tetragonal Pd4S (001) surface in P-421c, tetragonal, 11.1 Å thick / SevenNet-l3i5 (machine-learned potential) / surface energy: 1.0 J/m2